First-principles data

r²SCAN+U gives triclinic BaAgCoF6 [P1] a hole effective mass at 11° from the b axis of 3.0 m_0 and a m_h at 11° to the (001) plane normal of 13 m_0.
r²SCAN+rVV10 gives CsK2Ag3P2 [R-3m] a hole eff. mass (ab plane) of 0.47 m_0 and a hole effective mass along the c axis of 1.1 m_0.
r2SCAN predicts that Ca3Cd2O5 [C2/m] has a b-axis hole effective mass of 0.68 m_0 and a hole effective mass at 12° from [101] of 16 m_0.
r²SCAN+rVV10 gives C2H4N4O3S [P21/c] a m_h at 8° to the (001) plane normal of 1.7 m_0, a b-axis hole effective mass of 5.1 m_0 and a m_h at 8° to [100] of 7.2 m_0.
r²SCAN+rVV10 predicts that triclinic C16H24Br4N2Zn [P1] has a m_h at 2° to [100] of 3.8 m_0 and a m_h at 17° to the (001) plane normal of 39 m_0.
r²SCAN+U gives monoclinic Fe4(PO4)3(OH)3 [C2/c] a b-axis hole effective mass of 2.1 m_0, a hole effective mass at 31° from [101] of 2.5 m_0 and a hole effective mass at 18° from [10−1] of 4.7 m_0.
r2SCAN predicts that trigonal BaYIO6 [P312] has a hole eff. mass (ab plane) of 4.2 m_0 and a hole effective mass along the c axis of 5.2 m_0.
r²SCAN+rVV10 predicts that tetragonal Rb2MgI2Cl2 [I4/mmm] has a hole eff. mass (ab plane) of 2.0 m_0 and a hole effective mass along the c axis of 2.9 m_0.
r2SCAN predicts that monoclinic CsAg2F7 [C2/c] has a b-axis hole effective mass of 6.1 m_0, a m* of holes at 5° from the c-axis of 7.3 m_0 and a hole effective mass at 5° from the a* axis of 10 m_0.
r²SCAN+U gives triclinic Na8Mn4O11 [P1] a m_h at 2° to [100] of 4.3 m_0, a hole effective mass at 19° from [01−1] of 12 m_0 and a hole effective mass at 11° from [011] of 26 m_0.
r2SCAN gives Nd6TcO12 [R-3] a hole eff. mass (ab plane) of 36 m_0 and a hole effective mass along the c axis of 4.2 m_0.
r2SCAN gives orthorhombic Sr2NiH4 [Pmmn] a hole effective mass along a of 1.2 m_0, a b-axis hole effective mass of 2.0 m_0 and a hole effective mass along the c axis of 14 m_0.